Simulation summary

Q: What does r2SCAN+rVV10 give for the reaction Ga* + F* + Ga(NMe2)3(g) → Ga(NMe2)* + GaF(NMe2)2(g) at the added Ga atom (originally bonded to 6 F) on GaF3(01-12) with one added GaF3 unit (2.01 nm² cell) (remark: not checked against measurements; a state may be metastable)?
A: The reaction energy of the ligand uptake step is -1.10 eV.

Task: estimate the rev-vdW-DF2 result for an adatom of F on free-standing monolayer MoS2 (2H) under 2% biaxial tension (remark: such values missed their lab check).
Answer: charge-state transition level (+/0) referenced to the VBM 0.41 eV, donor ionization energy (+/0) 0.90 eV, position of the +1/0 defect transition level relative to E<sub>vac</sub> -5.64 eV, acceptor ionization energy (0/-) 0.89 eV, charge-state transition level (0/-) under the CBM 0.42 eV and position of the 0/-1 defect transition level relative to E<sub>vac</sub> -5.17 eV

Q: What does LAK on r2SCAN geometries give for a Ga atom (bonded to 5 O; 3.75 Å from the defect) at an O vacancy holding one H (charge -1; as H on metal; the missing O was bonded to 3 Ga; nearest metals Ga at 1.4 Å, Ga at 1.9 Å, Ga at 2.0 Å, Ga at 3.2 Å and Ga at 3.5 Å) in amorphous In-Ga oxide (In:Ga = 1:5) (remark: such values missed their lab check; a learned potential made the glass; metals trap two of the electrons, and in HSE06 such forms are almost never as stable as charge +1; the sign means little, as η is near 1)?
A: The C_Q (e²qQ/h) of ⁷¹Ga is -10.7 MHz.

Task: estimate the LAK ΔSCF on r2SCAN geometries result for a Ga atom (neighbours O at 1.87, 1.96, 1.97 and 2.00 Å; H at 1.70 Å; nearest metal Ga at 3.04 Å; 1.7 Å from the defect) at an O vacancy holding one H (charge -1; as H on metal; the missing O was bonded to 3 In and 1 Ga; nearest metals Ga at 1.8 Å, In at 2.2 Å, In at 2.4 Å, In at 2.7 Å and Ga at 2.8 Å) in amorphous In-Ga-O with In:Ga = 1:2 (remark: not checked against measurements; a learned potential made the glass; metals trap two of the electrons, and in HSE06 such forms are almost never as stable as charge +1; includes a lasting rearrangement of the glass; without the cell's charged background, about 0.2 eV higher per unit of positive charge).
Answer: Ga 2p core-level shift (CLS) from the mean Ga binding energy in the pristine film 0.36 eV